Computed values

Task: estimate the rev-vdW-DF2 result for AlCl₃ on Al/Rh-terminated RhAl(110) with 3.0 preadsorbed CH₂CHCH₂ per nm² (supercell area of 1.01 nm²).
Answer: shortest interfacial Al–Rh bond, adsorbate Al to surface Rh 2.47 angstrom, minimum Al-Al bond length between adsorbate and surface 3.15 angstrom, shortest interfacial Cl–Rh bond, adsorbate Cl to surface Rh 2.62 angstrom and maximum Al-Cl bond length within the adsorbate 2.28 angstrom